Within r²SCAN, Sr3ZnN2O (P4/mmm) (remark: doubtful) is found to have a conduction-band effective mass of 0.56 m_e.
half-Heusler HfPtGe was studied in SCAN, where its conduction-band effective mass equals 1.00 m_e.
CsSrCO$_3$F (P$\bar{6}$m2, No. 187) was studied in r²SCAN, where its conduction-band effective mass equals 0.53 m_e.
Within LDA, NaHgBiS$_4$ (I$\bar{4}$, No. 82) is found to have a conduction-band effective mass of 0.27 m_e.
SrTiF$_6$ (Fm$\bar{3}$m, No. 225) was studied in TASK (remark: doubtful), where its conduction-band effective mass equals 6.70 m_e.
Cs$_2$Sn$_2$PSb (P3m1, No. 156) was studied in MS2, where its conduction-band effective mass equals 0.43 m_e.
Within r²SCAN, Sn2Ge3Se2S3 (Cm) is found to have a conduction-band effective mass of 0.23 m_e.
Within HLE17, K$_2$NaH$_3$F$_6$ (C2/m, No. 12) is found to have a conduction-band effective mass of 0.70 m_e.
Within PBEsol, Rb$_5$CuO$_2$Te (P4/mmm, No. 123) is found to have a conduction-band effective mass of 0.50 m_e.
Sb$_4$S$_3$SeTe$_2$ (R3m, No. 160) was studied in rVV10 (remark: doubtful: the gap is so narrow that the bands may be inverted), where its conduction-band effective mass equals 0.29 m_e.
Within r²SCAN+D4+SOC, CuAgZnSiTe4 (I-4) (remark: doubtful: the gap is so narrow that the bands may be inverted) is found to have a conduction-band effective mass of 0.07 m_e.
Within r²SCAN+rVV10+SOC, SrYAgS2Se (Cmcm) is found to have a conduction-band effective mass of 0.82 m_e.
Within r²SCAN, Ba4SiGeS4Se4 (Pm) is found to have a conduction-band effective mass of 0.69 m_e.
Within LDA, HfPtSSe$_3$ (Pm, No. 6) (remark: doubtful: the gap is so narrow that the bands may be inverted) is found to have a conduction-band effective mass of 0.29 m_e.
PbCdSSe (C2/m, No. 12) was studied in r²SCAN (remark: doubtful), where its conduction-band effective mass equals 0.23 m_e.
Within HSE06, BeZnS$_2$ (I$\bar{4}$2d, No. 122) is found to have a conduction-band effective mass of 0.38 m_e.